{"compound": "tetragonal LaIr4B4", "space_group": "P42/n, No. 86", "system": "DFT-r2SCAN optimised crystal structure", "method": "PBEsol", "⟨v_F⟩ [×10⁵ m/s]": 3.42}
{"compound": "cubic Li2IrGa", "space_group": "F-43m, No. 216", "system": "DFT-r2SCAN optimised crystal structure", "method": "r2SCAN + SOC", "⟨v_F⟩ [×10⁵ m/s]": 8.51}
{"compound": "Heusler Ni2CuSn", "system": "DFT-r2SCAN optimised crystal structure", "method": "r2SCAN", "remark": "the lattice has imaginary phonons at 295 K in one or more functionals", "⟨v_F⟩ [×10⁵ m/s]": 6.83}
{"compound": "hexagonal ZrNiAl", "space_group": "P-62m, No. 189", "system": "DFT-r2SCAN optimised crystal structure", "method": "HSE06", "⟨v_F⟩ [×10⁵ m/s]": 5.26}
{"compound": "tetragonal Pt3Ga", "space_group": "I4/mcm, No. 140", "system": "DFT-r2SCAN optimised crystal structure", "method": "LAK", "remark": "the lattice has imaginary phonons at 295 K in one or more functionals", "⟨v_F⟩ [×10⁵ m/s]": 4.59}
{"compound": "hexagonal Zr5Pb3Sn", "space_group": "P63/mcm, No. 193", "system": "DFT-r2SCAN optimised crystal structure", "method": "LAK", "⟨v_F⟩ [×10⁵ m/s]": 4.03}
{"compound": "tetragonal MgPd5P", "space_group": "P4/mmm, No. 123", "system": "DFT-r2SCAN optimised crystal structure", "method": "PBEsol", "⟨v_F⟩ [×10⁵ m/s]": 6.00}
{"compound": "B2 TiRh", "space_group": "Pm-3m", "system": "r2SCAN structure", "method": "r2SCAN + SOC", "remark": "the lattice has imaginary phonons at 295 K in one or more functionals", "⟨v_F⟩ [×10⁵ m/s]": 4.12}
{"compound": "L12 Al3Li", "system": "DFT-r2SCAN optimised crystal structure", "method": "LAK", "⟨v_F⟩ [×10⁵ m/s]": 13.2}
{"compound": "trigonal YAl2Ge2", "space_group": "P-3m1, No. 164", "system": "DFT-r2SCAN optimised crystal structure", "method": "r2SCAN + SOC", "⟨v_F⟩ [×10⁵ m/s]": 8.45}
{"compound": "orthorhombic NbIrSi", "space_group": "Pnma, No. 62", "system": "r2SCAN cell and atomic positions, with c > a > b", "method": "r2SCAN + SOC", "⟨v_F⟩ [×10⁵ m/s]": 3.01}
{"compound": "orthorhombic Ti3Pt5", "space_group": "Ibam, No. 72", "system": "r²SCAN geometry, a < c < b setting", "method": "PBEsol", "⟨v_F⟩ [×10⁵ m/s]": 2.63}
{"compound": "orthorhombic La3Ni4Si4", "space_group": "Immm, No. 71", "system": "r²SCAN geometry, a < b < c setting", "method": "r2SCAN", "⟨v_F⟩ [×10⁵ m/s]": 3.46}
{"compound": "LaRuSi", "space_group": "P4/nmm", "system": "r2SCAN structure", "method": "LAK", "⟨v_F⟩ [×10⁵ m/s]": 3.85}
{"compound": "monoclinic LaRuSi2", "space_group": "P21/m, No. 11", "system": "r2SCAN cell and atomic positions, with c > a > b", "method": "LAK", "⟨v_F⟩ [×10⁵ m/s]": 5.16}
{"compound": "tetragonal BaPd2Sb2", "space_group": "I4/mmm, No. 139", "system": "DFT-r2SCAN optimised crystal structure", "method": "HSE06", "remark": "without dispersion, so weakly bound layers or chains may lie too far apart", "⟨v_F⟩ [×10⁵ m/s]": 8.93}
{"compound": "hexagonal LuPt2B", "space_group": "P6222, No. 180", "system": "DFT-r2SCAN optimised crystal structure", "method": "r2SCAN", "⟨v_F⟩ [×10⁵ m/s]": 3.33}
{"compound": "L12 TiIr3", "space_group": "Pm-3m, No. 221", "system": "DFT-r2SCAN optimised crystal structure", "method": "r2SCAN", "⟨v_F⟩ [×10⁵ m/s]": 5.89}
{"compound": "rhombohedral Li3Ga2", "space_group": "R-3m, No. 166", "system": "DFT-r2SCAN optimised crystal structure", "method": "HSE06", "⟨v_F⟩ [×10⁵ m/s]": 11.3}
{"compound": "cubic Li2AuGa", "space_group": "F-43m, No. 216", "system": "DFT-r2SCAN optimised crystal structure", "method": "LAK", "⟨v_F⟩ [×10⁵ m/s]": 11.6}
{"compound": "K2Cu5Te5", "space_group": "Cmcm", "system": "r2SCAN structure, axes a < b < c", "method": "r2SCAN", "remark": "without dispersion, so weakly bound layers or chains may lie too far apart", "⟨v_F⟩ [×10⁵ m/s]": 5.33}
{"compound": "hexagonal Zr6CoAs2", "space_group": "P-62m, No. 189", "system": "DFT-r2SCAN optimised crystal structure", "method": "r2SCAN + SOC", "⟨v_F⟩ [×10⁵ m/s]": 3.29}
{"compound": "full-Heusler Ni2TiSn", "system": "DFT-r2SCAN optimised crystal structure", "method": "LAK", "remark": "the lattice has imaginary phonons at 295 K in one or more functionals", "⟨v_F⟩ [×10⁵ m/s]": 3.70}
{"compound": "D024 TiPd3", "system": "DFT-r2SCAN optimised crystal structure", "method": "HSE06", "⟨v_F⟩ [×10⁵ m/s]": 5.04}